According to r²SCAN, P on N's site next to interstitial F in wurtzite GaN [P63mc] (charge +3, C1 symmetry, local vibrational mode: the 3rd highest of 5, mainly a stretch of Ga-P, in a phonon gap) (remark: the structure may be metastable in r2SCAN) has a KE(defect P)/KE(mode) of 0.29, a mode kinetic energy fraction on N at 1.71 Å from the defect's P of 0.26, a mode kinetic energy fraction on N at 1.78 Å from the defect's P of 0.18, a mode KE fraction on one Ga (2.15 Å from defect P) of 0.11, a mode KE fraction on one Ga (2.46 Å from defect P) of 0.03 and a vibration angle of the defect's P atom with respect to the c-axis of 71 degrees. At the HISS level, a polar-face SiO2/4H-SiC structure with one Si atom near the interface replaced by C (5.2 Å into the amorphous SiO2 from interface 2, the C face, (000-1), of 4H-SiC against SiO2, at a site bonded to 4 O) (remark: one site in one model; the same calculation in HSE06 missed its lab check) shows a U_eff (q = 0) of 5.83 eV.